Computed values

Crystal; Space group; Functional; Remark; Highest Γ-point phonon frequency [1/cm]
CdZnAsI; R3m; PET-MAD-S 1.6 (machine-learned potential); without LO-TO splitting; 266
Hf2RuNi; Fm-3m; DFT (PBE); without LO-TO splitting; 161
Zn3CdCl8; R-3m; PET-OMat-S+D3(BJ) (machine-learned potential); without LO-TO splitting; 258
InGaAlSb3; P3m1; DFT (PBE); without LO-TO splitting; 302
TaPO; P21/c; SevenNet-0 (machine-learned potential); without LO-TO splitting; 589
YScInN3; I4mm; PET-MAD-S 1.6 (machine-learned potential); without LO-TO splitting; 587
RuNiGe2; P4/mmm; DFT (PBEsol); without LO-TO splitting; 258
In2CS; R3m; DFT (PBEsol); without LO-TO splitting; 531
Al2CS; R3m; PET-MAD-S 1.6 (machine-learned potential); without LO-TO splitting; 617
ordered PbS0.2Se0.8; Immm; DFT (PBE); without LO-TO splitting; 180
In2GaAl2As5; R3m; DFT (PBEsol); without LO-TO splitting; 369
SnGe2SeTe2; P3m1; PET-MAD-S 1.6 (machine-learned potential); without LO-TO splitting; 184
Co2NiGe; Fm-3m; DFT (PBEsol); without LO-TO splitting; 271
Si3GeSn2; I-4m2; MACE-MPA-0 (machine-learned potential); without LO-TO splitting; 313
K2MgH2F2; I4/mmm; SevenNet-l3i5 (machine-learned potential); without LO-TO splitting; 1079
BiSbSTe2; C2/m; PBE+D3; without LO-TO splitting; 214
Li3InGa; R3m; DFT (PBE); without LO-TO splitting; 361
Au2AlSn; P-6m2; DFT (PBEsol); without LO-TO splitting; 209
ordered CdS0.4Se0.4Te0.2; I-4m2; MACE-MPA-0 (machine-learned potential); without LO-TO splitting; 248
Sc5InN6; C2/m; SevenNet-l3i5 (machine-learned potential); without LO-TO splitting; 640
HfPtSSe3; Cm; PBE+D3(BJ); without LO-TO splitting; 332
ordered Cd0.5Hg0.5S0.5Te0.5; P3m1; SevenNet-l3i5 (machine-learned potential); without LO-TO splitting; 239
Si3GeC2; Cc; DFT (PBEsol); without LO-TO splitting; 759
ordered In0.5Ga0.5S; P3m1; MACE-MPA-0+D3(BJ) (machine-learned potential); without LO-TO splitting; 324
Sn2Sb2Te5; Cm; PET-MAD-S 1.6 (machine-learned potential); without LO-TO splitting; 133
ScCu2N2Cl; P-6m2; PET-MAD-S 1.6 (machine-learned potential); without LO-TO splitting; 410
GaAl3N3P; P3m1; DFT (PBE); without LO-TO splitting; 717
TiCoNiSi6; I4mm; SevenNet-0 (machine-learned potential); without LO-TO splitting; 371
CdGePAs; R3m; MACE-MPA-0 (machine-learned potential); without LO-TO splitting; 277
LiTlGe; P63mc; DFT (PBEsol); without LO-TO splitting; 213
ScGaO3; C2/m; DFT (PBEsol); without LO-TO splitting; 721
FePtNi2; P-6m2; EAM (force field); without LO-TO splitting; 305